Computed values

GGA-PBEsol predicts that a (010) slab of Mn3Fe2Co (slab thickness of about 8 Å, surface indexed in the ordered cell) (remark: doubtful) has a net magnetic moment μ of 1.54 μ_B/atom.